{"formula": "Al₂Sc₆C", "sg": "Fm3̄m, cubic", "xc": "r2SCAN", "reflectance (450 nm) [%]": 46, "reflectance (550 nm) [%]": 45, "reflectance (633 nm) [%]": 53, "reflectance (650 nm) [%]": 56}
{"formula": "InPt₂Mg₃La₃", "sg": "P6̄2m, hexagonal", "xc": "r2SCAN", "states at the Fermi level [per eV per atom]": 0.54}
{"formula": "Au₃Ag₂La₄", "sg": "C2/m, monoclinic", "xc": "r2SCAN", "reflectance (450 nm) [%]": 48, "reflectance (550 nm) [%]": 58, "reflectance (633 nm) [%]": 65, "reflectance (650 nm) [%]": 65}
{"formula": "Au₂Cu₂Se₇", "sg": "P1̄, triclinic", "xc": "r2SCAN+rVV10", "elastic constant (C44) [GPa]": 18.1, "elastic constant (C55) [GPa]": 13.1, "elastic constant (C66) [GPa]": 13.4, "elastic constant (C14) [GPa]": -4.6, "elastic constant (C15) [GPa]": -4.1, "elastic constant (C16) [GPa]": 7.2}
{"formula": "AgI₂Br₄", "sg": "P1, triclinic", "xc": "r2SCAN+rVV10", "unscreened plasma energy of free electrons [eV]": 2.00, "least unscreened plasma energy over polarisations [eV]": 0.36, "lowest plasmon [eV]": 4.54, "interband onset [eV]": 0.38, "width of clear window above plasmon [eV]": 0.06, "sunlight absorbed by an opaque piece [%]": 65}
{"formula": "InAu₄Sc₂Ca", "sg": "R3̄m, rhombohedral", "xc": "r2SCAN", "electrons per atom (filled shells, In 5p)": 2.8, "band centre from the Fermi level (filled shells, In 5p) [eV]": -3.33}
{"formula": "Pt₇Pd₂Ba₃", "sg": "R3̄m, rhombohedral", "xc": "r2SCAN", "mean Bader charge (Ba) [e]": 1.28, "mean Bader charge (Pd) [e]": -0.12, "mean Bader charge (Pt) [e]": -0.52}
{"formula": "SnSr₂Te₄", "sg": "Ama2, orthorhombic", "xc": "r2SCAN+rVV10", "mean electron effective mass [electron masses]": 0.33}
{"formula": "Co₈BaP₄", "sg": "I4/m, tetragonal", "xc": "r2SCAN", "plasma frequency [eV]": 1.79, "rms Fermi velocity [×10⁵ m/s]": 1.63, "resistivity times mean free path [×10⁻¹⁶ Ω m²]": 27.3, "lowest plasma frequency [eV]": 1.44, "highest plasma frequency [eV]": 2.34, "resistivity times mean free path along best axis [×10⁻¹⁶ Ω m²]": 16.6}
{"formula": "PaCr₄Zn₃O₁₂", "sg": "Im3̄, cubic", "xc": "r2SCAN+U", "states at the Fermi level [per eV per atom]": 0.35}
{"formula": "Sr2Cu4Ga3Sn", "sg": "P-4m2", "xc": "r2SCAN", "absorption of a small sphere in water (400 to 700 nm) [μm²/μm³]": 28, "absorption of a small sphere in water (700 to 1350 nm) [μm²/μm³]": 4.2}
{"formula": "CrPSe₃", "sg": "P2₁/m, monoclinic", "xc": "r2SCAN+rVV10", "mean Bader basin volume (Cr) [Å³]": 10.8, "mean Bader basin volume (P) [Å³]": 16.8, "mean Bader basin volume (Se) [Å³]": 28.1}
{"formula": "PaRuZn2", "sg": "P21/m", "xc": "r2SCAN", "quadrupole coupling size (Zn) [MHz]": 7.21, "highest NQR line (Zn) [MHz]": 2.00}
{"formula": "In₂ScSe₄", "sg": "R3̄m, rhombohedral", "xc": "r2SCAN+rVV10", "shear modulus [GPa]": 8.0, "Young's modulus [GPa]": 22.2, "Poisson ratio": 0.40, "density [g/cm³]": 5.12, "hydrostatic bulk modulus [GPa]": 35.2, "universal anisotropy index": 13}
{"formula": "Au2GaAl6", "sg": "Immm", "xc": "r2SCAN", "nearest neighbours (Au–Al) [Å]": 2.58, "nearest neighbours (Ga–Al) [Å]": 2.61}
{"formula": "TiVMo3", "sg": "Cmcm", "xc": "r2SCAN", "elastic constant (C44) [GPa]": 19.9, "elastic constant (C55) [GPa]": 105, "elastic constant (C66) [GPa]": 51.3}